Within PET-OMAD-S (machine-learned potential), P4Te3 [R-3m] is found to have a formation energy of 0.2 eV per atom.